r2SCAN predicts that Cd₃BeTe₄ (P4̄3m, cubic) has a lattice thermal conductivity in its best direction at 300 K by the Boltzmann equation in r2SCAN of 4.71 W/(m K).